DFT results

4H-CSi [P6_3mc], defect pair of a vanadium dopant on a silicon site and a phosphorus dopant on a carbon site, 4H polytype, +1 charge state, Cs symmetry close to C_3v by RPBE at r2SCAN's lattice → average P–Si bond length over 3 bonds to the defect P 2.171 Å